Task: estimate the rev-vdW-DF2 result for the reaction Ti(N(CH3)2)2(C2H4)Cl* → Ti(N(CH3)2)2Cl* + C2H4* on Al-terminated Al3Ti(110) (remark: this method puts whole depositions too far uphill).
Answer: ΔE_rxn (species adsorbed separately) -0.12 eV